Simulation summary

compound	symmetry	system	functional	result
NbW3S7Se	P3m1, no. 156	at 2 GPa	optB88-vdW	mean density of states in a window of roughly ±0.4 eV centred on E_F 0.217 states/eV per atom
SnCu3O4	Amm2, no. 38	-	BEEF-vdW	mean density of states in a window of roughly ±0.4 eV centred on E_F 0.571 states/eV per atom
Mg3Cu2Zn2P4	P-3m1	-2.4% uniaxial strain along [11-20], other dimensions held	DFT (PBEsol)	mean density of states in a window of roughly ±0.4 eV centred on E_F 0.081 states/eV per atom; energy relative to the unstrained structure 5.618 meV per atom; uniaxial normal stress (compression negative) -4.583 GPa
V3Rh2	C2/c, no. 15	-	HSE06 hybrid DFT	mean density of states in a window of roughly ±0.4 eV centred on E_F 0.651 states/eV per atom
TaV3Cu2	Pm, no. 6	-	DFT-LDA	mean density of states in a window of roughly ±0.4 eV centred on E_F 0.913 states/eV per atom
NpSi2	C2/c	-	DFT (PBEsol)	mean density of states in a window of roughly ±0.4 eV centred on E_F 1.821 states/eV per atom; largest atomic spin magnetic moment 3.306 Bohr magnetons
Ti2W2SSe7	P3m1	-	DFT-LDA	mean density of states in a window of roughly ±0.4 eV centred on E_F 0.304 states/eV per atom
Cu3GeS4	Pmn21, no. 31	using the Ag3GeS4 cell parameters	DFT (PBEsol)	mean density of states in a window of roughly ±0.4 eV centred on E_F 0.671 states/eV per atom